First-principles data

formula	symmetry	case	theory	remark	result
AlAs7Ga7Sb	R3m, #160	neutral antimony on the arsenic site (site 3 of 7), 48-atom cell, chemical potentials of the pure elements	r²SCAN	-	formation enthalpy 0.86 eV
GaAl2As3	P63mc	-	r²SCAN	-	unit-cell parameter a 4.003 Å; c 19.77 Å
Cd5Se3Te4Zn2	R3m, #160	iodine substitutional on selenium (site 2 of 3), 1 out of 9	r²SCAN	-	unit-cell parameter a 4.461 Å; c 76.07 Å; average nearest-neighbor distance at the 4-coordinate dopant site 3.002 Å; volumetric strain based on volume per atom 2.342 %
(101) MgZn4Zr5 surface	P4/mmm, #123	13.0 Å thick	r2SCAN+SOC	doubtful: it includes the strain energy of another functional's geometry	E_surf 1.78 J m⁻²
(100) Ge2HfNi surface	P4/nmm, #129	3.8 Å thick	GGA-PBEsol	-	average nearest-neighbour interatomic distance 2.422 Å; separation of the film's two opposite outermost atomic planes 2.945 Å; shortest interatomic distance d_min 2.287 Å
Zn7S6Te	R3m	-	GGA-PBEsol	-	theoretical energy of the lowest unoccupied state relative to the highest occupied state 0.103 eV; theoretical largest gap near E_F 0.278 eV
BiP3Rh4S4	R3, #146	-	GGA-PBEsol	doubtful	electron effective mass m* 1.10 m0
S3SeSnTi	Imm2, #44	-	GGA-PBEsol	-	bulk elastic modulus 39 GPa
AlGaS3	Cc, #9	-	GGA-PBEsol	-	v_t (polycrystal) 2.628 km/s; Debye temperature from elastic wave velocities 301.3 K
Cd2HgSeTe2	P3m1, #156	neutral mercury on the cadmium site (next to 4 Te), 36-site supercell	GGA-PBEsol	-	theoretical energy of the lowest unoccupied state relative to the highest occupied state 0.000 eV
Cu2HgS3SeSn	Cm, #8	-	r²SCAN	doubtful: the gap is so narrow that the bands may be crossed or inverted	theoretical electronic band gap 0.04 eV
MnRu5	P2/m, #10	-	TASK	-	electronic density of states near the Fermi level (within about 0.4 eV) 0.918 states/eV per atom; spin polarisation near the Fermi level 6.82 %; largest local magnetic moment (spin contribution) 3.573 Bohr magnetons